Simulation summary

With mBEEF, we obtain for the Ta-Ir-Co compound TaIrCo4 (F-43m, #216) (remark: doubtful) a volume per atom of 12.0 Å³ per atom.